Computed values

formula & symmetry & case & functional & mean atomic volume [Å³ per atom] \\
\hline
IrPtSi$_4$ & R$\bar{3}$m & at p = 2 GPa & PBE & 15.7 \\